- Li$_{4}$MnVP$_{3}$O$_{12}$ [P1, No. 1]: r2SCAN shear modulus (Hill average) 43.48 GPa, Young's modulus (Hill average) 112.2 GPa, largest spin moment on one atom 4.367 μB, Poisson's ratio (Hill average) 0.290, longitudinal speed of sound in a polycrystal 7.035 km/s, transverse speed of sound in a polycrystal 3.827 km/s
- Sc$_{4}$ZrCd$_{5}$ [P4/mmm, No. 123]: MACE-MPA-0 (machine-learned potential) shear modulus (Hill average) 32.16 GPa, Young's modulus (Hill average) 83.93 GPa, elastic constant C11 87.31 GPa, elastic constant C12 62.17 GPa, elastic constant C13 64.28 GPa, elastic constant C33 88.85 GPa